Computed values

1. Ta<sub>2</sub>O<sub>3</sub>Cl<sub>3</sub> (P4/mmm), gap: G0W0, wavelength: 589, thickness: 500: G0W0 from r2SCAN one-shot GW gap E<sub>g</sub> to which the spectrum is adjusted 2.64 eV, computed QP gap at the G0W0 level 2.64 eV